amorphous Ge35Si16Te49 was studied in r2SCAN with HSE06's shift (remark: a learned potential made the glass; this method failed a lab check: Tauc gap, between like materials), where its theoretical optical band gap Eg from the Tauc plot equals 0.512 eV. Within r²SCAN, Ta–Al–B metallic glass (56 at.% Ta, 20 at.% Al and 24 at.% B) (remark: a learned potential made the glass) is found to have a density (d) of 12.24 g/cc, a CN_avg of 11.6, an average bond length d_avg of 2.748 angstrom and an energy of formation of -0.186 eV per atom. Within r²SCAN, a-HfZrTiOx (Hf:Zr:Ti = 42:36:22) (remark: a learned potential made the glass) is found to have a static dielectric constant of 23.1. a-Hf0.59Ti0.2Zr0.11Al0.1Ox was studied in r²SCAN (remark: a learned potential made the glass), where its static dielectric constant equals 22.2. a-AlHfOx (Al:Hf = 82:18) was studied in r²SCAN (remark: a learned potential made the glass), where its static dielectric constant equals 10.4. Within r²SCAN, a-Hf0.63Ti0.2La0.17Ox (remark: a learned potential made the glass) is found to have a static dielectric constant of 20.1. amorphous Si66Ca34 oxynitride with 26% N was studied in r2SCAN+rVV10 (remark: a learned potential made the glass), where its density (d) equals 2.829 g/cc, its Young's modulus of elasticity equals 92.9 GPa, its average cation CN equals 4.76, its average bond length d_avg equals 2.013 angstrom and its energy of formation equals -2.62 eV per atom. a-Si-O-N (N/(N+O) = 0.55) was studied in r²SCAN (remark: a learned potential made the glass), where its static dielectric constant equals 6.88.